Calculations on Eu-site Hf in EuLaI4 (C2/c, monoclinic) (sublattice concentration 1/4) with PET-OMat-S (machine-learned potential) yield an energy of substitution of 4.35 eV.
Calculations on AgZn2GaO4 (I-42m, tetragonal) with SevenNet-0 (machine-learned potential) yield a volume per atom of 13.2 Å^3/atom.
With EAM (force field), we obtain for Cu12AlAg3 (Immm, orthorhombic) (remark: doubtful: it relaxed to a cell whose proportions differ from the given one's by over 8%) a θD from elastic constants of 237.0 K.
With r2SCAN, we obtain for Ag-site Cd in AgCNS (Pnnm, orthorhombic) (sublattice concentration 1/8) an energy of substitution of 0.76 eV.
Calculations on FeCoAs (P31m, trigonal) with LDA yield a density of states N(E) averaged over approximately EF ± 0.4 eV of 1.016 states/eV per atom, a spin polarization around the Fermi energy of -58.53 % and a maximum site-projected spin moment of 2.109 μ_B.
Calculations on ordered BaInAs0.25P0.75 (Pm, monoclinic) with HSE06 yield a density of states N(E) averaged over approximately EF ± 0.4 eV of 0.130 states/eV per atom.
With PBEsol, we obtain for a (11-20)-oriented surface of Nb10Ge7 (P-31m, trigonal) (thickness t = 7.8 Å) a WF of 4.10 eV.
With PBEsol+SOC, we obtain for a neutral missing Sn atom in orthorhombic dicadmium stannate (28 atoms/cell) a total magnetization of the cell of 3.998 μ_B, a maximum site-projected spin moment of 0.575 μ_B and a magnitude of the largest atomic orbital magnetic moment of 0.006 μ_B.
With HSE06, we obtain for Cd2HgZnTe4 (P-42m) a cell parameter a of 6.454 Å and a c of 6.460 Å.
Calculations on a sheet of W2MoS4Te2 (Cm) (1 layer) with r2SCAN+D3(BJ) yield a hole effective mass mh* harmonically averaged over directions of 3.548 m₀.
Calculations on a (10-10)-oriented surface of CaHgSn (P63mc, hexagonal) (thickness t = 4.2 Å) with r2SCAN yield a ⟨dNN⟩ of 2.897 Å, a vertical distance between the film's topmost and bottommost nuclei of 2.702 Å and a smallest interatomic separation of 2.727 Å.
With PET-OMat-S (machine-learned potential), we obtain for Y4Co2NiGa (Pmm2, orthorhombic) a ΔEf of -0.35 eV atom⁻¹.
Calculations on Ag2La4HgSn (Pmmm, orthorhombic) with HSE06 yield a ΔEf of -0.50 eV atom⁻¹.
Calculations on Y2FePt3Si4 (C222, orthorhombic) with optB88-vdW yield a density of states N(E) averaged over approximately EF ± 0.4 eV of 0.436 states/eV per atom.
Calculations on W-site Re in HfWSi (Pnma, orthorhombic) (sublattice concentration 1/8) with PBEsol yield an energy of substitution of 0.06 eV.
Calculations on an isolated sheet of AlB2N3 (P63/mcm, hexagonal) (3 monolayers) with N12 yield an E_vac − E_CBM of 1.63 eV.
Calculations on a (101)-oriented surface of CaY2Zn2 (P4/mbm, tetragonal) (thickness t = 11.8 Å) with r2SCAN yield a ⟨dNN⟩ of 2.951 Å, a vertical distance between the film's topmost and bottommost nuclei of 10.85 Å and a smallest interatomic separation of 2.777 Å.
Calculations on Mg substituting for Zn (site 2 of 2) in Zn2SiO4 (R-3) (1 in 12) with LDA (remark: doubtful: it includes the strain energy of another functional's geometry) yield an energy of substitution of -2.82 eV.
Calculations on O-site F (next to 1 Ga and 3 Sn) in CuSn2GaO4 (C2/m, monoclinic) (sublattice concentration 1/16) with r2SCAN yield an energy of substitution of 0.27 eV.
Calculations on a (101)-oriented surface of ordered Mg2.5Zn0.5Ag2 (P4/mmm, tetragonal) (thickness t = 9.8 Å) with HSE06 (remark: doubtful: it includes the strain energy of another functional's geometry) yield a specific surface energy of 1.04 J m-2.
Calculations on a (100)-oriented surface of ordered In0.4Ga0.2Al0.4Sb (I-4m2, tetragonal) (thickness t = 8.9 Å) with PBEsol+D3 yield an E_vac − E_CBM of 3.86 eV.
Calculations on a neutral missing Ta atom (site 1 of 3) in Ta6MoC7 (C2/m, monoclinic) (42 atoms/cell) with PBEsol yield a density of states N(E) averaged over approximately EF ± 0.4 eV of 0.301 states/eV per atom.
Calculations on ZrSe (I41md, tetragonal) with r2SCAN yield a cell parameter a of 3.593 Å, a c of 12.49 Å, a mass density of 7.014 g/cm^3, a ⟨dNN⟩ of 2.744 Å and an average bond length from Se to its 6 closest atoms of 2.747 Å.
With r2SCAN+D3(BJ), we obtain for a neutral Au-on-Zn antisite in La8AuZn2 (P-1) (33-atom cell, from the pure elements) an energy of formation of -1.01 eV.
Calculations on Ga3Fe5N (I4mm) with PBEsol yield a volume per atom of 10.9 Å^3/atom.
With r2SCAN, we obtain for Ir-site Ru in Ir2CoGa4 (R-3m, rhombohedral) (sublattice concentration 1/8) a density of states N(E) averaged over approximately EF ± 0.4 eV of 0.542 states/eV per atom.
Calculations on Mg2NiAg (P4/mmm, tetragonal) with HISS yield a density of states N(E) averaged over approximately EF ± 0.4 eV of 0.303 states/eV per atom.
With PBEsol, we obtain for a neutral Sn antisite on the Mn site in TiMnIrSn (F-43m, cubic) (32 atoms/cell) (remark: doubtful: the moment doesn't fit the electron count, so bands are partly filled on this k-mesh) a calculated E_LUMO − E_HOMO of 0.000 eV.
Calculations on a (11-20)-oriented surface of In5NP3As (R3m, rhombohedral) (thickness t = 6.1 Å) with r2SCAN yield an E_vac − E_CBM of 4.33 eV.
Calculations on Hg2SeS (Cm) with r2SCAN yield a bulk modulus B0 of 53 GPa.
Calculations on S-site As in SrCuSF (P4/nmm, tetragonal) (sublattice concentration 1/8) with r2SCAN yield an energy of substitution of 1.71 eV.
Calculations on NaErO2 (R-3m) with AM05+U yield a maximum site-projected spin moment of 2.940 μ_B.